Computed values

## cubic Ta (tantalum metal) [Im3̄m, no. 229], substitutional Cr (Ta site) at the 1/2⟨111⟩ dislocation of screw character, Burgers vector 1/2⟨111⟩, line along ⟨111⟩, one defect per 8.5 Å of line
DFT (PBEsol) results
distance from Cr to its nearest atom (at the core): 2.65 Å
Löwdin charge of Cr (at the core): 0.34 e
distance of its best site from the core's centre: 3.0 Å
excess Voronoi volume of its best site in the clean core: 0.6 %